Boltzmann transport at a constant relaxation time (r2SCAN's bands fitted to HSE06's, with spin-orbit coupling) gives tetragonal Zn<sub>2</sub>PbSiAs<sub>4</sub> (No. 82) (temperature: 900, bands: hse06) a Seebeck coefficient S at 900 K and zero doping of -173 uV/K.
Boltzmann transport at a constant relaxation time (r2SCAN's bands fitted to HSE06's, with spin-orbit coupling) gives ZrOTe (P4/nmm) (temperature: 900, bands: hse06) a Seebeck coefficient S at 900 K and zero doping of 310 uV/K.